First-principles data

Calculations on Zn<sub>5</sub>S<sub>3</sub>Se<sub>2</sub> (R3m) (at 3 GPa) with DFT (PBEsol) yield a relative change in volume ΔV/V<sub>0</sub> of -3.734 %.
Calculations on Ta<sub>3</sub>W<sub>2</sub>C<sub>5</sub> (R-3m) (at 4 GPa) with DFT (r2SCAN) yield a relative change in volume ΔV/V<sub>0</sub> of -1.099 %.
Calculations on TaNbIn2Se4 (P-6m2) (at 1.5 GPa) with DFT (PBEsol) yield a relative change in volume ΔV/V<sub>0</sub> of -2.669 %.
Calculations on La<sub>4</sub>TiCAs<sub>4</sub> (P-6m2) (at 6 GPa) with DFT (PBEsol) yield a relative change in volume ΔV/V<sub>0</sub> of -9.267 %.
Calculations on ZnCdTe<sub>2</sub> (P-4m2) (at 3 GPa) with DFT (r2SCAN) yield a relative change in volume ΔV/V<sub>0</sub> of -5.693 %.
Calculations on HfTiVN<sub>3</sub> (P3m1) (at 16 GPa) with DFT (r2SCAN) yield a relative change in volume ΔV/V<sub>0</sub> of -4.961 %.
Calculations on ZrTiO<sub>4</sub> (P-4m2) (at 4 GPa) with DFT (PBEsol) yield a relative change in volume ΔV/V<sub>0</sub> of -2.118 %.
With DFT (r2SCAN), we obtain for MgAl<sub>2</sub>CGe (P3m1) (at 1.5 GPa) a relative change in volume ΔV/V<sub>0</sub> of -1.664 %.
Calculations on V<sub>2</sub>O<sub>2</sub>Te (I4<sub>1</sub>md) (at 5 GPa) with DFT (PBEsol) yield a relative change in volume ΔV/V<sub>0</sub> of -11.12 %.
Calculations on GaAl<sub>2</sub>BN<sub>4</sub> (P3m1) (at 9 GPa) with DFT (PBEsol) yield a relative change in volume ΔV/V<sub>0</sub> of -3.758 %.
Calculations on CoAg (R-3m) (at 6 GPa) with DFT (PBE) yield a relative change in volume ΔV/V<sub>0</sub> of -4.195 %.
With DFT (PBEsol), we obtain for Ba<sub>2</sub>SbNbTe<sub>6</sub> (P-3m1) (at 3 GPa) a relative change in volume ΔV/V<sub>0</sub> of -7.894 %.
With DFT (PBEsol), we obtain for CsKGe<sub>2</sub>Cl<sub>6</sub> (P4/mmm) (at 1.5 GPa) a relative change in volume ΔV/V<sub>0</sub> of -4.279 %.
Calculations on Zr2Ag (I4/mmm) (at 6 GPa) with DFT (PBEsol) yield a relative change in volume ΔV/V<sub>0</sub> of -4.926 %.
With DFT (PBEsol), we obtain for CdHgTe<sub>2</sub> (P3m1) (at 1 GPa) a relative change in volume ΔV/V<sub>0</sub> of -2.262 %.
With DFT (PBEsol), we obtain for YNbO4 (P-4m2) (at 12 GPa) a relative change in volume ΔV/V<sub>0</sub> of -5.680 %.
With DFT (LDA), we obtain for Pb<sub>5</sub>S<sub>4</sub>Se (I4/mmm) (at 3 GPa) a relative change in volume ΔV/V<sub>0</sub> of -4.341 %.
With PBE+D3(BJ), we obtain for 2H-WSe<sub>2</sub> (P6<sub>3</sub>/mmc) (at 6 GPa) a relative change in volume ΔV/V<sub>0</sub> of -7.891 %.
Calculations on HfTiO4 (P-4m2) (at 12 GPa) with DFT (r2SCAN) yield a relative change in volume ΔV/V<sub>0</sub> of -5.391 %.
With DFT (PBE), we obtain for Al<sub>2</sub>PBr (R-3m) (at 0.5 GPa) a relative change in volume ΔV/V<sub>0</sub> of -1.033 %.
Calculations on LaPd<sub>2</sub>In (P6<sub>3</sub>/mmc) (at 4 GPa) with DFT (r2SCAN) yield a relative change in volume ΔV/V<sub>0</sub> of -4.008 %.
With DFT (PBEsol), we obtain for TaNbO<sub>5</sub> (I4mm) (at 6 GPa) a relative change in volume ΔV/V<sub>0</sub> of -3.852 %.
Calculations on CdCl2-type NiCl<sub>2</sub> (at 1.5 GPa) with PBE+D3(BJ) yield a relative change in volume ΔV/V<sub>0</sub> of -4.750 %.
With DFT (PBE), we obtain for LiPbN (P42/mmc) (at 1.5 GPa) a relative change in volume ΔV/V<sub>0</sub> of -2.432 %.
Calculations on CuAu-type CuInSe<sub>2</sub> (at 2 GPa) with DFT (PBEsol) yield a relative change in volume ΔV/V<sub>0</sub> of -2.892 %.
Calculations on Cr2HF (P-4m2) (at 1.5 GPa) with DFT (PBE) (remark: not the ground state) yield a relative change in volume ΔV/V<sub>0</sub> of -2.242 %.
Calculations on Al<sub>2</sub>PAs (R3m) (at 3 GPa) with DFT (PBEsol) yield a relative change in volume ΔV/V<sub>0</sub> of -3.457 %.
With PBE+D3(BJ), we obtain for SnBi<sub>2</sub>P<sub>2</sub>I<sub>2</sub> (R3m) (at 6 GPa) a relative change in volume ΔV/V<sub>0</sub> of -10.84 %.
Calculations on CoNi<sub>4</sub>Cu<sub>5</sub> (P-6m2) (at 5 GPa) with DFT (PBEsol) yield a relative change in volume ΔV/V<sub>0</sub> of -2.388 %.
With DFT (PBEsol), we obtain for AlBN<sub>2</sub> (R3m) (at 2.5 GPa) a relative change in volume ΔV/V<sub>0</sub> of -0.974 %.
Calculations on rhombohedral BiFeO3 (R3c) (at 15 GPa) with DFT (PBE) yield a relative change in volume ΔV/V<sub>0</sub> of -10.87 %.
Calculations on NbMoS<sub>3</sub>Se (P3m1) (at 0.5 GPa) with r2SCAN+D3(BJ) yield a relative change in volume ΔV/V<sub>0</sub> of -1.102 %.